CoCuP [F-43m] by LDA+SOC => density of states within about 0.2 eV of the Fermi level 0.795 states/eV per atom
V8W [I4/mmm] by r2SCAN meta-GGA => density of states within about 0.2 eV of the Fermi level 1.459 states/eV per atom, shear modulus (Hill average) 45.40 GPa, Young's modulus (Hill average) 126.9 GPa, elastic constant C11 308.9 GPa, elastic constant C12 160.7 GPa, elastic constant C13 150.3 GPa
TiCoSi [P-62m] by DFT (PBEsol) => density of states within about 0.2 eV of the Fermi level 0.720 states/eV per atom
PbS2 [Fm-3m] by r2SCAN meta-GGA => density of states within about 0.2 eV of the Fermi level 1.509 states/eV per atom, mean Fermi velocity 3.122 10⁵ m/s
Ge2SnSe2Te2 [C2/m] by DFT-LDA => density of states within about 0.2 eV of the Fermi level 0.400 states/eV per atom
Na2NiH4 [I4/mmm] by optB86b-vdW => density of states within about 0.2 eV of the Fermi level 0.141 states/eV per atom
Ti5MoSi2 [P-4m2] by DFT-LDA => density of states within about 0.2 eV of the Fermi level 1.399 states/eV per atom
MoAu5 [P-62m] by HISS => density of states within about 0.2 eV of the Fermi level 0.362 states/eV per atom, spin polarisation near the Fermi level 7.45 %, largest spin moment on one atom 1.558 μB
Hf5Ir4Co [P4/mmm] by HSE06 hybrid DFT (remark: not the ground state) => density of states within about 0.2 eV of the Fermi level 0.465 states/eV per atom, spin polarisation near the Fermi level 4.87 %, largest spin moment on one atom 1.892 μB
AgInSe2 [R-3m], shear strain of +1.2% between the [0001] and [11-20] directions by DFT (PBEsol) => density of states within about 0.2 eV of the Fermi level 0.367 states/eV per atom, mean Fermi velocity 4.651 10⁵ m/s, energy relative to the unstrained cell 0.128 meV/atom, shear stress 0.189 GPa
A15 Nb3Al, -1.5% [001] uniaxial strain, lateral dimensions fixed by r2SCAN meta-GGA => density of states within about 0.2 eV of the Fermi level 1.389 states/eV per atom, energy relative to the unstrained cell 1.877 meV/atom, uniaxial stress, positive in tension -3.412 GPa
SrAuAs [P-6m2] by LAK => density of states within about 0.2 eV of the Fermi level 0.035 states/eV per atom
PdNi2InSb [P3m1] by r2SCAN+rVV10 => density of states within about 0.2 eV of the Fermi level 0.508 states/eV per atom
Nb2MoSe6 [C2/m] by r2SCAN+D3(BJ) (remark: doubtful) => density of states within about 0.2 eV of the Fermi level 0.284 states/eV per atom
CaAuGa6 [P4/mmm] by r2SCAN meta-GGA => density of states within about 0.2 eV of the Fermi level 0.276 states/eV per atom
BaMn2NP [Cmcm], P = 2.5 GPa by DFT (PBEsol) (remark: not the ground state) => density of states within about 0.2 eV of the Fermi level 0.755 states/eV per atom, spin polarisation near the Fermi level -25.34 %, largest spin moment on one atom 1.191 μB